DFT results

We ran PET-OMat-S (machine-learned potential) on Pd2Si3 [P63/mmc] and found that its elastic constant C44 is 44.38 GPa, its Poisson's ratio (Hill average) is 0.379, its longitudinal speed of sound in a polycrystal is 5.411 km/s, its transverse speed of sound in a polycrystal is 2.391 km/s and its elastic Debye temperature is 318.1 K.